Calculated properties

SbB₂N₃ (Fmm2) by rev-vdW-DF2 → theoretical Eg 0.00 eV
CTiO₄ (F-43m) by r2SCAN0 → theoretical Eg 6.26 eV
GaAlSe₃ (Pmn2₁) by HSE06@PBE → theoretical Eg 1.49 eV
H₂TeO₃ (P1), under 5 GPa by r2SCANh → theoretical Eg 4.24 eV
AuAgI₂ (R3m) by HSE06 → theoretical Eg 1.31 eV
PbZnSSe (R3m) by mBJ → theoretical Eg 0.74 eV
CdHgSeTe (R3m), under 3 GPa by LDA → theoretical Eg 0.00 eV
PbCdSeTe (R3m) by HSE06 → theoretical Eg 0.47 eV
Nb₂TiVS₈ (Cm), (001) in-plane biaxial strain of +3% by PBEsol → theoretical Eg 0.00 eV
monoclinic NaOH (P21/m), -3% uniaxial strain along [100] by HSE06@PBE → theoretical Eg 4.55 eV
CdFePBr, free-standing 2D crystal by rSCAN (remark: not the ground state) → theoretical Eg 0.00 eV
ordered Mg₀.₅Zn₀.₅O (P3m1), (0001) in-plane biaxial strain of -4.5% by HSE06@PBE → theoretical Eg 3.59 eV [measured: Mg0.5Zn0.5O (alloy): band gap = 4.5 eV (film, metastable solid solution)]
Mg₂SnSiN₄ (I-4), (001) in-plane biaxial strain of +1.5% by HSE06@PBE → theoretical Eg 3.30 eV
Sr₂GeMnO₆ (P-3m1), under 6 GPa by PBEsol0 (remark: not the ground state) → theoretical Eg 4.62 eV
B₂NP (P-6m2) by HSE06 → theoretical Eg 0.66 eV
GaB₅N₄P₂ (Cm) by LDA → theoretical Eg 0.67 eV